Calculated properties

Compound, Space group, System, Method, Result
hexagonal CaPtP, "P-6m2, No. 187", -, r2SCAN meta-GGA, theoretical VBM–CBM gap 0.00 eV
orthorhombic GeS, "Pnma, No. 62", "scheme: MBD-FI, parts: layers", HSE06 without dispersion (on r²SCAN+D4's structures), exfoliation energy E_exf at the HSE06 level with no vdW term 7.6 meV/Å^2